Calculated properties

| Formula | System | Method | Remark | E_TS − E_IS, with the adsorbed state as initial state (IS) [eV] | Transition-state energy relative to the separated reactants [eV] |
|---|---|---|---|---|---|
| methyl-terminated amorphous SiO2 with residual OH (2.8 Si-CH3 and 1.4 OH per nm²), a model of SiOCH | reaction O-H* + EtI → O-C2H5* + HI (EtI = iodoethane), 1.45 nm² supercell | rev-vdW-DF2//r²SCAN+rVV10 | r2SCAN+rVV10 missed its lab check on barriers; one patch of a glass that a learned potential made; the slab may have a lower form | 2.01 | 1.48 |